First-principles data

crystal  system  functional  remark  result
ZrCl4 adsorbed on TiN(111), with a full layer of NH in the places of the next N  coverage 1.08 per nm², intact  r2SCAN+rVV10  an idealized termination  surface preparation energy (distortion to the adsorption geometry) 1.03 eV; adsorbate contribution to the deformation energy 3.21 eV; interaction energy of adsorbate and substrate frozen in their adsorbed geometries -5.97 eV; nonlocal dispersion contribution to the adsorption energy -0.67 eV; adsorption-induced change in zero-point energy 0.02 eV; top harmonic vibrational wavenumber of the adsorbate 306 1/cm
Cl2 adsorbed on OH-terminated amorphous InGaZnO4 (6.9 OH nm⁻²)  associative (non-dissociative) adsorption at 0.86 nm⁻²  r2SCAN+rVV10  one small patch, and a learned potential made the glass; the surface is metastable, as it has a lower form  surface preparation energy (distortion to the adsorption geometry) 0.19 eV; adsorbate contribution to the deformation energy 0.12 eV; interaction energy of adsorbate and substrate frozen in their adsorbed geometries -0.95 eV; nonlocal dispersion contribution to the adsorption energy -0.19 eV; adsorption-induced change in zero-point energy 0.02 eV; top harmonic vibrational wavenumber of the adsorbate 381 1/cm
CF3COOH adsorbed on bare α-Al2O3(0001)  coverage 0.73 per nm², intact  r2SCAN+rVV10  at best metastable, as a reacted form is lower in r2SCAN+rVV10; a bond of the surface opens  surface preparation energy (distortion to the adsorption geometry) 2.02 eV; adsorbate contribution to the deformation energy 2.68 eV; interaction energy of adsorbate and substrate frozen in their adsorbed geometries -6.16 eV; nonlocal dispersion contribution to the adsorption energy -0.38 eV
SiH4 adsorbate on a free graphene layer  associative (non-dissociative) adsorption at 0.77 nm⁻²  r2SCAN+rVV10  -  surface preparation energy (distortion to the adsorption geometry) 0.00 eV; adsorbate contribution to the deformation energy 0.00 eV; interaction energy of adsorbate and substrate frozen in their adsorbed geometries -0.21 eV; nonlocal dispersion contribution to the adsorption energy -0.12 eV; adsorption-induced change in zero-point energy 0.03 eV; top harmonic vibrational wavenumber of the adsorbate 2236 1/cm